crystal, symmetry, case, functional, remark, result
L12 VPd3, -, "(1 1 1)-oriented surface, 6.6 Å thick layer", r2SCAN+rVV10, -, work function Φ 4.77 eV
MnFe4, #69, "(0 0 1)-oriented surface, 9.9 Å thick layer", HSEsol, -, computed band gap 0.00 eV
TiRh3, #194, -, DFT (PBEsol), -, DOS within ~0.4 eV of EF 0.872 states/eV per atom
Pt2CuZn, #166, "(11-20)-oriented surface, 5.5 Å thick layer", DFT (PBEsol), -, work function Φ 4.82 eV
BaCdOS, #186, "(11-20)-oriented surface, 10.4 Å thick layer", HISS, -, computed band gap 3.65 eV
Cs2CuBrCl6, #139, "Se at the Br position, substituted fraction x = 1/4", HSE06 hybrid DFT, -, computed largest energy gap near the Fermi level 0.282 eV
PuRh2, Fd-3m, "neutral Pu vacancy, 24-atom cell", MS-PBEl, -, DOS within ~0.4 eV of EF 2.096 states/eV per atom; spin polarization near the Fermi level 78.92 %; net magnetic moment of the simulation cell (spin only) 31.21 Bohr magnetons; largest atomic spin magnetic moment 4.997 Bohr magnetons
Pt3Cu4, #139, -, HSEsol, -, computed band gap 0.00 eV
VMo3Ga2C2, #156, -, optB88-vdW, -, DOS within ~0.4 eV of EF 0.629 states/eV per atom
Mo2V2S3Se5, #6, "Cr at the Mo position (next to 4 S and 2 Se), substituted fraction x = 1/4", PBEsol+DMFT, -, largest lasting magnetic moment of any d shell in the paramagnetic regime 1.032 Bohr magnetons; largest instantaneous d-shell magnetic moment 2.210 Bohr magnetons
MgCdZnTe3, #8, "(0 1 0)-oriented surface, 6.7 Å thick layer", mBEEF, doubtful: it includes the strain energy of another functional's geometry, surface energy 0.30 J m-2
Ag2Cu3, P4/mmm, -, PET-OMAD-S (machine-learned potential), -, softest optical mode frequency at q = 0 (negative if unstable) 48.33 cm^-1